compound; symmetry; case; functional; remark; result
P3 Sc1 Sr3; P2₁/c, monoclinic; sulfur at the phosphorus position, site 4e at 0.38 0.08 0.66; r²SCAN+rVV10 with HSE06 band edges; further charges may be stable; PL band width W(300 K) for hole capture by the 0 state 0.25 eV
Rh3 Sc1 Si7; R3̄c, rhombohedral; (0001) facet, terminated by 3 Si, with Rh₃Si beneath; r2SCAN; -; electron work function 5.02 eV
alpha-Al2O3; R-3c; C on Al's site next to a vacancy of Al; HSE06; "C_Al–v_Al(-3) may not be converged; v_Al can rearrange into a lower defect"; association energy ((C_Al-V_Al)′′′ formed from C_Al× + V_Al′′′, energy cost of separating the pair) 0.97 eV
monoclinic HfO2; P21/c; Si on Hf's site next to Sr on Hf's site; HSE06; "the host may rearrange around Si_Hf–Sr_Hf(+1); a lower state of Si_Hf–Sr_Hf(+1) may be missing; the host may rearrange around Sr_Hf(0)"; association energy ((Si_Hf-Sr_Hf)• formed from Si_Hf• + Sr_Hf×, energy cost of separating the pair) 1.63 eV
ThCr2Si2-type BaZn₂P₂; -; (103) facet, Zn-terminated, with P beneath, from the bulk band edges; HSE06; -; E_vac − E_CBM 3.44 eV
scheelite HfGeO₄; -; neutral germanium vacancy, Ge-rich; r2SCAN; -; formation enthalpy 10.56 eV
HgCd2Te2Se; Cmc21; (010) surface, ending in HgTe2Se over 2 Cd; r²SCAN+rVV10; -; "surface relaxation Δz of the outer Te atoms (relative to the slab center, outward positive) 0.28 Å; surface relaxation Δz of the outer Hg atoms (relative to the slab center, outward positive) -0.66 Å; surface relaxation Δz of the outer Se atoms (relative to the slab center, outward positive) 0.12 Å"
Mg4 Nb2 O9; P3̄c1, trigonal; titanium at the niobium position; r²SCAN with HSE06 band edges; further charges may be stable; "no. of unpaired e⁻ (charge +2) 1; no. of unpaired e⁻ (charge 0) 1; no. of unpaired e⁻ (charge -1) 0.00"
Ca3 Cu2 P4 Sn2; P3̄m1, trigonal; -; HSE06; -; calculated single-layer band gap 0.55 eV
C14 TaFe₂; -; isolated Cu solute atom; r2SCAN; it replaces Fe; "solution energy at the solubility limit 0.51 eV; volume difference relative to the pure host -1.5 Å³ per solute atom"
C₆H₇NO₂S; Pc, monoclinic; fluorine at the oxygen position, site 2a at 0.65 0.28 0.61; r²SCAN+rVV10 with HSE06 band edges; -; "E(1+/1-) - E_VBM 2.02 eV; E_CBM - E(1+/1-) 2.90 eV"
Dy3SnC; Pm-3m; (110) surface, ending in half a plane of Dy over DySnC; r2SCAN; -; surface relaxation Δz of the outer Dy atoms (relative to the slab center, outward positive) -0.32 Å
Ca2AgBiS4; Fmm2; Bi vacancy; r²SCAN with HSE06 band edges; -; "no. of unpaired e⁻ (charge -2) 1; no. of unpaired e⁻ (charge -3) 0.00"
CaInF5; C2/c; interstitial F; HSE06; -; "E(1+/0) - E_VBM 0.85 eV; E_CBM - E(1+/0) 6.52 eV; E(0/1-) - E_VBM 1.90 eV; E_CBM - E(0/1-) 5.47 eV"
Pb1 S3 Sn1; Pnma, orthorhombic; (001) facet, S-terminated, with Pb beneath, from the bulk band edges; HSE06; -; ionization potential (IP) 5.81 eV
ordered GaSb₀.₅P₀.₅; I4̄2d, tetragonal; phosphorus vacancy; r²SCAN with HSE06 band edges; -; "E(1+/1-) - E_VBM 0.42 eV; E_CBM - E(1+/1-) 1.18 eV; E(1-/2-) - E_VBM 1.41 eV; E_CBM - E(1-/2-) 0.19 eV; E(2-/3-) - E_VBM 1.47 eV; E_CBM - E(2-/3-) 0.13 eV"